Crystal; Space group; Case; Theory; Density of states within about 0.4 eV of the Fermi energy [states/eV per atom]; Largest local magnetic moment (spin contribution) [μB]
CrNb3C2N2; P3m1; spins alternating (10-10) planes; DFT (r2SCAN); 0.421; 2.030